DFT-PBEsol gives Y₂MgZn₂₃ in Cm a near-Fermi-level density of states (DOS, window half-width ≈ 0.4 eV) of 0.227 states/eV per atom.
DFT-HSE06 predicts that neutral interstitial magnesium in MgCdIn₄O₈ in R3m (28-atom cell) has a theoretical maximum bandgap in the neighbourhood of the Fermi energy of 1.905 eV and a theoretical energy separation between the highest filled and lowest empty states of 0.000 eV.
DFT-r2SCAN gives the (110) surface of TiRhCu in I4mm (4.4 Å film) a surface energy per unit area of 1.91 J m⁻².
PBEsol+DMFT predicts that substitutional phosphorus on the sulfur site (site 4 of 4) in TaWV₂S₈ in P6̄m2 (1 in 24) has a maximum long-time d-shell magnetic moment in the paramagnetic phase of 0.619 Bohr magnetons and a largest instantaneous d-shell magnetic moment of 1.856 Bohr magnetons.
DFT-HSE06 predicts that KAuCdS₂(010) surface in P2/c (21.4 Å film) has a ⟨d_NN⟩ of 2.554 Å, a geometric slab thickness excluding atomic radii of 20.88 Å and a shortest nearest-neighbor distance of 2.312 Å.
DFT-r2SCAN predicts that a substitutional titanium dopant in Pd (palladium) (1 in 27) has a near-Fermi-level density of states (DOS, window half-width ≈ 0.4 eV) of 1.405 states/eV per atom.
r2SCAN+SOC predicts that neutral interstitial nitrogen in SrCa₂ZnN in P4/mmm (30-atom cell) has a near-Fermi-level density of states (DOS, window half-width ≈ 0.4 eV) of 0.589 states/eV per atom.
rev-vdW-DF2 gives a two-dimensional (2D) nanosheet of TeSe₂ in R3̄m (2 layers) (remark: doubtful: the reference from which the result counts may be unsound) a valence band maximum below the vacuum level of 5.69 eV.
DFT-r2SCAN predicts that substitutional strontium on the potassium site (8-fold site) in K₃ZnF₆ in I4/m (1 in 9) has an a of 6.020 Å, a c lattice constant of 8.894 Å, an average bond length at the dopant site (8 nearest neighbors) of 2.722 Å and a change in average atomic volume of -0.403 %.
HISS predicts that Ti₂Ge(101) surface in I4/mcm (11.7 Å film) has a WF of 3.60 eV.
PBE0 predicts that substitutional niobium on the tin site in wurtzstannite CZTS (1 in 4) (remark: doubtful) has a theoretical maximum bandgap in the neighbourhood of the Fermi energy of 1.763 eV.
PET-MAD-S 1.6 (machine-learned potential) gives AgTeF₆ in Fm3̄m a lowest zone-center optical phonon frequency (negative if imaginary) of 35.92 cm⁻¹.